With TASK, we obtain for ScPd2Ga4 (R-3m) a density of states within about 0.2 eV of the Fermi energy of 0.296 states/eV per atom. With DFT (r2SCAN), we obtain for TaNi3AlGa (Pmma) a density ρ of 10.02 g cm⁻³, an average nearest-neighbor distance ⟨dNN⟩ of 2.490 Å, a cell parameter a of 5.639 Å, a lattice parameter b of 2.859 Å and a unit cell dimension c of 9.330 Å. Calculations on B8 magnesium telluride (uniaxial strain ε = +2% along [11-20]) with hybrid DFT (HSE06) yield a unit cell dimension c of 6.809 Å, a density ρ of 4.803 g cm⁻³, an average nearest-neighbor distance ⟨dNN⟩ of 2.948 Å, a minimum distance from Te to its nearest neighbors of 2.948 Å, a longest Te–X distance (X = first-shell neighbor) of 2.985 Å and a mean strain normal to the load axis of -0.557 %. Measurements on unstrained MgTe (wurtzite, P63mc) find a density of 3.85 g/cm³. Calculations on Sc2Hg3Sb4 (P-43m) (uniaxial strain ε = +3.6% along [110]) with DFT (r2SCAN) yield a calculated VBM–CBM gap of 0.46 eV. Calculations on Gd2SbO2 (I4/mmm) (same cell size and shape as Sc2SbO2) with DFT (PBEsol) yield an average nearest-neighbor distance ⟨dNN⟩ of 2.369 Å and an average Gd-site bond length (4 nearest neighbors) of 2.163 Å. With MVS, we obtain for Si2H2Cl4 (P2_1/c) a calculated lowest direct bandgap of 5.470 eV. Calculations on IrSi2 (Fm-3m) (on the lattice of CoSi2) with DFT (PBEsol) yield a density of states within about 0.2 eV of the Fermi energy of 0.242 states/eV per atom and an average Fermi velocity of 10.76 10⁵ m/s. With DFT (PBEsol), we obtain for RuCoSi (P4/nmm) (biaxially strained by +3% in the (001) plane, cell otherwise fixed) a calculated VBM–CBM gap of 0.00 eV.